1. amorphous indium-gallium oxide (2:1 In:Ga), In atom (bonded to 5 O; 3.02 Å from the defect) at two interstitial H from a split H2 (charge 0; as one H on metal and a hydroxyl; the metals nearest to either H are In at 1.7 Å, Ga at 2.5 Å, In at 2.7 Å, In at 2.8 Å and In at 3.0 Å): HSE06 on r2SCAN geometries (remark: such values missed their lab check, which had only other elements; a learned potential made the glass) ¹¹⁵In quadrupole coupling C_Q (eQV_zz/h) 324 MHz
2. amorphous In-Zn oxide (In:Zn = 1:1), O atom (of a hydroxyl; neighbours Zn at 1.98 Å (which has 4 O), In at 2.15 Å (5 O), Zn at 2.20 Å (4 O); H at 1.004 Å; 1.0 Å from the defect) at interstitial H (charge +1; as a hydroxyl; nearest metals Zn at 2.5 Å, Zn at 2.5 Å, In at 2.6 Å, Zn at 2.9 Å and Zn at 2.9 Å), 1 eV broadening, energy scale calibrated to ZnO's measured peak: LAK with a full core hole on r2SCAN geometries (remark: not checked against measurements; a learned potential made the glass) O K-edge XAS peak cross-section (1st of 2 peaks) 1.52 Mb, O K-edge XAS peak cross-section (peak 2 of 2) 0.45 Mb
3. gaseous GeMe2(iPr), name: isopropyldimethylgermanium: G0W0@ωB97X-D3(BJ)//ωB97X-D3(BJ) (remark: not checked against measurements) BE of occupied level 13 (levels counted from the highest, degeneracies grouped) 16.0 eV, BE of occupied level 14 (levels counted from the highest, degeneracies grouped) 16.3 eV, BE of occupied level 15 (levels counted from the highest, degeneracies grouped) 19.2 eV, BE of occupied level 16 (levels counted from the highest, degeneracies grouped) 22.1 eV, BE of occupied level 17 (levels counted from the highest, degeneracies grouped) 22.5 eV, BE of occupied level 18 (levels counted from the highest, degeneracies grouped) 24.7 eV
4. a-In2O3, O atom (neighbours In at 2.06 Å (which has 4 O), In at 2.10 Å (5 O), In at 2.21 Å (6 O); 2.65 Å from the defect) at an O vacancy (charge +2; the missing O was bonded to 3 In; nearest metals In at 2.1 Å, In at 2.2 Å, In at 2.5 Å, In at 3.4 Å and In at 3.8 Å): LAK on r2SCAN geometries (remark: such values missed their lab check; a learned potential made the glass) ¹⁷O NMR quadrupolar coupling parameter C_Q 5.58 MHz, asymmetry parameter η of the electric field gradient tensor 0.31
5. oxygen vacancy (V_O) in the vicinity of the β-Ga2O3(-201)/amorphous SiO2 interface, 5.1 Å into the amorphous SiO2 from interface 1, total charge 0, reaction: Si-Si + a free H atom → Si• + H-Si, or a bridge of H: RPBE (remark: one path at one site in one model; the start is hardly a minimum; not checked against measurements) activation energy of the forward reaction 0.00 eV, energy difference between final and initial states, E_f − Ei -1.19 eV
6. clean Mo(110) surface, one impact of a neutral 50 eV Ar atom, projectile launched 75° from the normal, aimed to miss one top-layer molybdenum atom by 1.79 Å and another by 1.24 Å, 0 K substrate, depths taken from the highest host atom, negative above it: r2SCAN molecular dynamics (remark: one trajectory, not a mean) instantaneous depth of the bombarding particle 25.9 fs into the trajectory -3.18 Å, instantaneous depth of the bombarding particle 30.1 fs into the trajectory -3.01 Å, instantaneous depth of the bombarding particle 61.4 fs into the trajectory -1.93 Å, instantaneous depth of the bombarding particle 94 fs into the trajectory -2.10 Å, instantaneous depth of the bombarding particle 128 fs into the trajectory -3.13 Å, instantaneous depth of the bombarding particle 161.9 fs into the trajectory -4.26 Å
7. amorphous indium-zinc oxide (5:1 In:Zn), In atom (bonded to 5 O; 4.00 Å from the defect) at an O vacancy (charge +2; the missing O was bonded to 3 In; nearest metals In at 1.9 Å, In at 2.0 Å, In at 2.2 Å, In at 3.7 Å and In at 3.9 Å): LAK on r2SCAN geometries (remark: such values missed their lab check, which had only other elements; a learned potential made the glass) ¹¹⁵In quadrupole coupling C_Q (eQV_zz/h) 220 MHz
8. periclase (MgO), F-for-O substitution complexed with a F-for-O substitution, charge +1, spin 1/2, about D2h symmetry, nucleus: Mg with 5 O at 2.04 to 2.10 Å and 1 F at 2.19 Å, 3.09 Å from the atom with the most spin, mean of 4 alike: PBEsol on HSE06 geometries (remark: this charge is never the stable one; the isotropic part lacks core polarization) ²⁵Mg Fermi contact term a_iso -11.2 MHz, b(²⁵Mg) = (A∥ − a)/2 -0.24 MHz
9. hydrogen interstitial (H_i) in amorphous Ga-Sn oxide with Ga:Sn = 1:1, avg. over sites: HISS (remark: a learned potential made the glass; not checked against measurements) energy below the CB edge at which the +1 and -1 charge states have equal formation energies (only the hydride counted for -1) -0.66 eV
10. initially bare Pd(111), after adsorbing 15.3 Br per nm², removal of one surface atom as PdBr2(g), 0.79 nm² cell: r2SCAN+rVV10 (remark: not checked against measurements; a rebuilt layer, which a real surface needn't reach; an upper bound; its electronic state is in doubt; r2SCAN+rVV10's magnetism here may be an artefact) removal energy at the easiest site found, with any ligands taken from the surface 3.35 eV
11. otherwise H-covered Si(110), gain peak (mostly the Si-H stretch of SiH bonded to three Si) in the infrared difference spectrum (after less before, reacting groups only, field normal to the surface, 20 cm-1 line width) of the step SiH3CH3(g) → SiH3* + CH3* (at two bonded surface atoms (bare Si and bare Si)), 1.3 nm² cell: r2SCAN+rVV10 (remark: not checked against measurements; the product may have lower forms) IR intensity gain per cell, expressed as a single line of equal peak height 5.2 km/mol
12. an O vacancy in amorphous In-Ga-Sn-Zn oxide (In:Ga:Sn:Zn = 2:1:1:2), mean over sites: HSE06 hybrid DFT (remark: a learned potential made the glass; probably too shallow; leaves out levels buried in the valence band, so may be too shallow; some of its traps are shallow in r2SCAN, and may ionise in a larger cell) filled Kohn-Sham defect level relative to the conduction band minimum, charge 0 -1.13 eV
13. diamond-cubic Ge in Fd-3m, H interstitial complexed with a S substitutional, most stable geometry for each charge state: DD-r2SCAN lowest diagonal component of the elastic dipole tensor in its principal axes, for charge state +1 and a Fermi level at the valence band edge (positive if it swells the crystal) 0.7 eV, middle eigenvalue of the elastic dipole tensor, charge state +1, EF at the valence band maximum (positive for lattice expansion) 0.7 eV, highest principal component of the elastic dipole tensor, P_max (charge state +1, Fermi level at the valence band maximum, positive for expansion of the host) 13.6 eV
14. clean GaAs(110), neutral Ge atom on Ga's site, 1.35 nm² cell: r2SCAN+rVV10 (remark: this method missed its lab check) energy change on moving the atom from the sixth layer to the top layer -0.89 eV, E(layer 2) − E(layer 6) -0.26 eV, ΔE_seg(L6→L3), negative for favourable segregation -0.20 eV, ΔE_seg (L6 → L4), <0 favourable -0.06 eV
15. gas-phase dissociation Co(SiH3)(CO)4⁺ → Co(SiH3)(CO)3⁺ (rearranged) + CO: ωB97M-V//ωB97X-D3(BJ) (remark: not checked against measurements; far from the other functionals; the double hybrid and the other functionals disagree) fragmentation energy at 0 K 0.89 eV
16. metathesis reaction TiBr4 + TiCl4 → TiBr3Cl + TiBrCl3 in the gas phase: transition-state theory with Eckart tunneling on PW6B95-D3(BJ)//ωB97X-D3(BJ) (remark: not checked against measurements) base-10 logarithm of the limiting high-pressure rate constant k∞ in cm³ molecule⁻¹ s⁻¹ at 100 °C -15.6, base-10 logarithm of the limiting high-pressure rate constant k∞ in cm³ molecule⁻¹ s⁻¹ at 200 °C -15.5, base-10 logarithm of the limiting high-pressure rate constant k∞ in cm³ molecule⁻¹ s⁻¹ at 300 °C -15.4, base-10 logarithm of the limiting high-pressure rate constant k∞ in cm³ molecule⁻¹ s⁻¹ at 400 °C -15.3